DFT results

| Crystal | Symmetry | Theory | H adsorption energy (HSE06+D4) [eV] |
|---|---|---|---|
| YSbSe3 (001) surface | P21/m | the study of adsorption in HSE06+D4 (starting from r²SCAN+rVV10's structures) | 1.26 |